First-principles data

compound; symmetry; case; measured; functional; theoretical band-gap energy [eV]
SnZnTe₂; R3̄m; at p = 1 GPa; -; PBEsol; 0.00
ordered AlP₀.₅As₀.₅; P3m1; +1% equibiaxial strain in (0001); -; GW (G₀W₀@PBE); 2.34
ZnGa₂S₄; P4̄2m; -; -; PBEsol; 2.06
MgSnO2; P4mm; -; -; HSE06@PBE; 2.25
wurtzite SiGe; P63mc; -; Si0.5Ge0.5 (alloy, amorphous): optical gap = 1.43 eV (film, hydrogenated a-Si,Ge:H, about 50 at.% Ge, magnetron sputtered, Tauc plot); GW (G₀W₀@PBEsol); 0.85
HfSe₂; P2₁/c; -; HfSe2 (phase not stated): band gap = 1.13 eV (indirect, bulk); PBEsol; 0.48
NaCsGeCl6; F-43m; +1.6% biaxial strain in the (110) plane; -; vdW-DF-cx; 1.45
ScYAl₂O₆; P3̄m1; -2% equibiaxial strain in (0001); -; PBEsol; 3.88